Computed values

BaSnTe [P-6m2]
functional: r2SCAN+rVV10
average DOS within approximately ±0.2 eV of the Fermi level: 0.595 states/eV per atom
Fermi velocity averaged over the Fermi surface: 5.238 10⁵ m/s